Relaxed structures from a DFT study of F on O's site next to Zn on Sn's site in SnO2 (P42/mnm)

They can include metastable forms, forms that only their symmetry keeps from distorting, and reference structures, such as a clean host or a free molecule. Many lattices were held, and may come from another functional. Learned potentials proposed many of the starting structures, and made any amorphous part.

A supercell with the defect (1 F, 79 O, 39 Sn and 1 Zn atoms, net moment 1 μB), relaxed in HSE06:
120
Lattice="9.5191 -4.7596 -6.4013 -4.7596 -9.5191 6.4013 -9.5191 4.7596 -6.4013" pbc="T T T"
O 0.937 -0.939 -11.18
O 1.454 -3.305 -9.625
O -1.419 -1.473 -9.613
O -3.335 1.484 -9.581
O -3.845 -5.677 -8.008
O -0.906 -3.845 -8.008
O 3.826 -3.829 -8.012
Sn -2.36 -2.404 -8.01
Sn 2.36 -2.371 -8.011
O -3.802 -0.939 -8.018
O 0.901 -0.907 -8.017
O -5.652 0.87 -7.989
O -3.303 -8.084 -6.394
O -1.451 -6.209 -6.404
O 3.305 -6.205 -6.402
Sn -4.762 -4.763 -6.401
Sn 0.005 -4.772 -6.402
Sn 4.758 -4.738 -6.403
O -3.293 -3.311 -6.401
O 1.444 -3.29 -6.403
O 6.209 -3.282 -6.402
O -6.198 -1.469 -6.403
O -1.451 -1.472 -6.401
Sn -4.703 -0.053 -6.403
Sn 0.003 -0.01 -6.4
O -8.062 1.467 -6.412
O -3.323 1.469 -6.401
O -0.934 -8.599 -4.797
O 3.844 -8.587 -4.804
Sn -2.412 -7.152 -4.827
Sn -7.146 -7.124 -4.787
Sn 2.389 -7.135 -4.803
Sn 7.163 -7.122 -4.831
O -3.844 -5.671 -4.792
O 0.936 -5.678 -4.797
O 5.687 -5.673 -4.81
O -5.673 -3.827 -4.8
O -0.906 -3.844 -4.797
O 3.827 -3.83 -4.796
Sn -7.133 -2.384 -4.802
Sn -2.362 -2.403 -4.791
Sn 2.364 -2.372 -4.797
O -8.586 -0.924 -4.809
O -3.806 -0.939 -4.788
O 0.904 -0.908 -4.777
O -5.651 0.874 -4.815
Sn -7.069 2.3 -4.809
O -5.731 -8.548 -4.706
O -1.469 -10.977 -3.222
Sn -0.003 -9.511 -3.202
Sn 4.765 -9.509 -3.207
Sn -4.842 -9.44 -3.164
O -3.298 -8.094 -3.207
O 1.459 -8.058 -3.204
O 6.236 -8.057 -3.221
O -6.245 -6.173 -3.18
O -1.468 -6.234 -3.213
O 3.312 -6.218 -3.2
Sn -0.005 -4.78 -3.198
Sn 4.779 -4.772 -3.214
Sn -9.525 -4.748 -3.199
Sn -4.754 -4.744 -3.194
O -8.062 -3.297 -3.2
O -3.282 -3.293 -3.178
O 1.462 -3.309 -3.183
O -10.99 -1.477 -3.188
O -6.208 -1.457 -3.203
O -1.424 -1.464 -3.196
Sn -9.527 -0.024 -3.205
Sn -4.74 -0.014 -3.189
O -3.323 1.474 -3.217
F 0.966 -0.966 -1.71
Sn 2.384 -11.897 -1.609
O 0.912 -10.443 -1.607
O -5.713 -8.569 -1.552
O -0.927 -8.601 -1.602
O 3.847 -8.589 -1.603
Sn -7.163 -7.108 -1.592
Sn -2.383 -7.145 -1.606
Sn 2.386 -7.145 -1.601
O -8.626 -5.671 -1.591
O -3.847 -5.699 -1.603
O 0.932 -5.686 -1.596
O -0.914 -3.852 -1.605
O -10.451 -3.835 -1.605
O -5.674 -3.825 -1.596
Sn 2.452 -2.459 -1.603
Sn -11.938 -2.404 -1.573
Sn -7.131 -2.376 -1.6
Sn -2.343 -2.354 -1.57
O -8.583 -0.917 -1.606
O -3.828 -0.911 -1.59
Zn 4.525 -14.045 0.023
O -1.479 -10.967 -0.002
O 3.291 -10.964 -0.001
Sn -0.003 -9.522 -0.003
O -3.301 -8.069 0
O 1.459 -8.065 -0.001
O -11.002 -6.219 -0.01
O -6.242 -6.183 0.001
O -1.46 -6.227 -0.001
Sn -4.754 -4.757 -0.001
Sn -0.009 -4.767 -0.002
Sn -9.539 -4.733 -0.001
O -8.064 -3.292 0
O -3.299 -3.317 -0.003
O -1.416 -1.473 0.008
O 0.907 -10.437 1.604
O -5.712 -8.571 1.554
O -0.929 -8.601 1.599
Sn -7.162 -7.111 1.592
Sn -2.385 -7.145 1.605
O -8.626 -5.676 1.59
O -3.846 -5.695 1.601
O -0.912 -3.851 1.601
O -1.463 -10.984 3.217
Sn -4.839 -9.443 3.166
O -3.307 -8.089 3.201
O -6.237 -6.187 3.184
O -5.706 -8.575 4.728
